Simulation summary

According to PBEsol + Boltzmann transport with a constant relaxation time, LaIr4B4 (P42/n) (after r2SCAN structural relaxation) (remark: the same calculation in r2SCAN missed its lab check on Hall coefficients for a constant mean free path; so anisotropic that a polycrystal's value can lie far from the mean) has a 295 K ordinary Hall coeff. (low field, B along a, − for electrons, + for holes) of 2.92 ×10⁻¹⁰ m³/C, a low-field ordinary Hall coeff. (295 K, B ∥ c, n-type negative) of -27.2 ×10⁻¹⁰ m³/C and a direction-averaged ordinary low-field Hall coefficient RH at 295 K (negative for electrons) of -7.10 ×10⁻¹⁰ m³/C.
According to transition-state theory with Eckart tunneling on ωB97M-V//ωB97X-D3(BJ), the gas-phase oxidative addition of SiH2Cl2 to Ir(acac)(CO)2 to give IrH(SiHCl2)(acac)(CO)2 (acac: acetylacetonate) (remark: this method missed its lab check on rates; may be far slower at low pressure) has a log₁₀ reaction probability per collision (100 °C, high-pressure limit) of -12.5, a log₁₀ reaction probability per collision (200 °C, high-pressure limit) of -11.1, a log₁₀ reaction probability per collision (300 °C, high-pressure limit) of -10.2 and a log₁₀ reaction probability per collision (400 °C, high-pressure limit) of -9.5.
According to r²SCAN+rVV10, tetragonal (P42/nmc) ZrO2 with Sr on 6.25% of the cation sites and compensating vacancies on 3.12% of the O sites, with the dopants filling adjacent cation planes in turn, normal to the polar phase's c axis (stress-free, Zr30Sr2O62 cell) (remark: not checked against measurements; the tetragonal cell is distorted, and is tetragonal only on average) has a BH of 200 GPa and a Hill-averaged shear modulus of 79 GPa.
According to r²SCAN molecular dynamics, a recoil event initiated on the magnesium sublattice of MgO (Fm-3m) (PKA bonded to 6 O, 184-atom supercell, T = 0 K, recoil about 3° off [111] and 52° from the direction to a bonded neighbor, impact parameter 0.2 Å with the O atom 3.6 Å ahead, single trajectory at a PKA energy of 67.5 eV) has a kinetic energy of the primary knock-on atom at 34.33 fs of 0.09 eV, a kinetic energy of the primary knock-on atom at 50.86 fs of 0.39 eV, a kinetic energy of the primary knock-on atom at 77.13 fs of 1.99 eV, a kinetic energy of the primary knock-on atom at 114.33 fs of 6.16 eV, a kinetic energy of the primary knock-on atom at 171.17 fs of 1.03 eV and a kinetic energy of the primary knock-on atom at 256.66 fs of 0.38 eV.